Compound & Space group & System & lab value & Method & Remark & Electron effective mass m* [m_0] \\
\hline
rhombohedral ZnCdC$_2$O$_6$ & R-3, #148 & - & - & GGA-PBE & - & 0.66 \\
trigonal InGa$_3$Se$_4$ & P3m1, #156 & - & - & PBE+D3(BJ) & - & 0.09 \\
InBN2 & P-4m2 & - & - & SCAN & - & 0.18 \\
Ge2CO6 & C2 & - & - & WC & - & 0.56 \\
monoclinic YScAlN$_3$ & C2/m, #12 & - & - & PW91 & - & 0.28 \\
tetragonal Sr$_2$PbTi$_3$O$_9$ & P4/mmm, #123 & (001) biaxial strain, ε$_∥$ = +1%, ε$_⊥$ = 0 & - & r²SCAN & - & 0.67 \\
Ga3AlO6 & Cm & - & - & GLLB-SC & - & 0.32 \\
orthorhombic W$_3$MoO$_{12}$ & Amm2, #38 & [010] axis strained uniaxially by -2.4% & - & GGA-PBE & doubtful & 0.24 \\
tetragonal Ca$_2$CdSnF$_8$ & P4mm, #99 & - & - & LDA & - & 0.78 \\
trigonal SiSn & P3m1, #156 & (0001) in-plane biaxial strain of -1% & - & GGA-PBE & doubtful: the gap is so narrow that the bands may be inverted & 0.16 \\
monoclinic Sb$_4$SSe$_3$I$_4$ & Pm, #6 & - & - & PBEsol+D3(BJ) & - & 0.30 \\
monoclinic SiGeO$_4$ & P2$_1$/c, #14 & - & - & GGA-PBE & - & 0.33 \\
orthorhombic SrPbZr$_2$O$_6$ & Pmm2, #25 & (010) in-plane biaxial strain of +1.6% & - & GGA-PBEsol & doubtful & 1.31 \\
hexagonal WMoSe$_2$Te$_2$ & P-6m2, #187 & - & - & LDA & - & 0.48 \\
cubic Sr$_2$HfZrO$_6$ & Fm-3m, #225 & at 3 GPa & - & GGA-PBEsol & - & 0.47 \\
21R-silicon carbide & - & (10-10) in-plane biaxial strain of -0.8% & unstrained SiC (α, P63mc): electron mass = 0.6 m_e (averaged effective mass) & GGA-PBEsol & - & 0.44 \\
trigonal Hf$_2$SnO$_6$ & P-3m1, #164 & - & - & GGA-PBEsol & - & 0.59 \\
rhombohedral LaInSeTe & R3m, #160 & - & - & GGA-PBE & - & 0.79 \\
monoclinic Li$_2$TaNbO$_6$ & C2/m, #12 & [100] axis strained uniaxially by +2.4% & - & GGA-PBEsol & doubtful & 4.00 \\
tetragonal SrPbTi$_2$O$_6$ & P4/mmm, #123 & (001) in-plane biaxial strain of -0.75% & - & revTPSS & doubtful & 0.62 \\
InGa2P2As & Imm2 & - & - & revPBE & - & 0.04 \\
zincospiroffite (Zn$_2$Te$_3$O$_8$) & - & (001) in-plane biaxial strain of +2% & - & GGA-PBEsol & - & 1.13 \\
monoclinic Ge$_3$Hf$_3$N$_8$ & Cc, #9 & - & - & GGA-PBE & - & 0.50 \\
CdMg$_3$O$_4$ & - & nanosheet & - & GGA-PBEsol & - & 0.53 \\
monoclinic SnSi$_5$C$_6$ & C2, #5 & - & - & r²SCAN & - & 0.29 \\
tetragonal zirconium diselenide & P4$_2$/nmc, #137 & - & - & GGA-PBEsol & doubtful: the result may have an error that comes from the set-up or the analysis & 0.16 \\
Si2GeO6 & C222 & +1% biaxial strain in the (001) plane & - & GLLB-SC & - & 0.60 \\
trigonal Mg$_2$Cd$_4$Se$_3$Te$_3$ & P3m1, #156 & - & - & GGA-PBE & - & 0.10 \\
monoclinic Rb$_2$K$_3$Cl$_5$ & C2/m, #12 & (010) in-plane biaxial strain of +1.2% & - & WC & - & 0.39 \\
tetragonal Pb$_4$ZnSe$_5$ & I4/mmm, #139 & at the lattice parameters of Pb$_4$SnSe$_5$ & - & GGA-PBEsol & - & 0.27 \\
orthorhombic CdSn$_2$ZnO$_4$ & Imm2, #44 & at 3 GPa & - & LDA & - & 0.66 \\
monoclinic Bi$_4$AsO$_4$I & C2/m, #12 & - & - & r²SCAN & - & 0.17 \\